DFT results

Crystal  System  Theory  Remark  Result
Mo substituting for Si at the coincidence interface of tetragonal MoSi2(110) with Ti-terminated TiN(111)  one antisite atom per 0.71 nm², matched at 4:9 surface cells, rotated by 0.1°, TiN strained by 0.9% and 0.6%  PBEsol  the same calculation in r2SCAN missed its lab check; an idealized interface, with no sites tried inside the TiN; the conductor would break within itself first  change in work of separation per antisite atom from the Rice–Wang model, antisite on the TiN fracture surface, negative for embrittlement 2.21 eV
Ti substituting for Si at the coincidence interface of C54 TiSi2(001) with Ta-terminated WC-type TaN(0001)  antisite density one per 1.38 nm², 7:19 coincidence cell, 4.2° rotation, TaN strained by -1.2% and -1.8%, cell setting with a shortest and c longest  PBEsol  the same calculation in r2SCAN missed its lab check; an idealized interface, with no sites tried inside the TaN; the conductor would break within itself first  change in work of separation per antisite atom from the Rice–Wang model, antisite on the TiSi<sub>2</sub> fracture surface, negative for embrittlement -0.74 eV